We ran DFT-PBE on MnFeAlSb (space group P21) (-1.5% uniaxial strain along [001]) and found that its largest Al–ligand distance in the first coordination shell is 3.152 Å and its average lateral strain is 0.383 %.